DFT results

FeRe2O8 in P21 was studied in r2SCAN+U, where its calculated density equals 4.91 g/cm3 and its ΔE vs. competing phases equals 11 meV/atom. Ca2Fe3O8 (calcium iron oxide) in No. 2 was studied in r2SCAN+U, where its calculated density equals 3.97 g/cm3 and its ΔE vs. competing phases equals 40 meV/atom.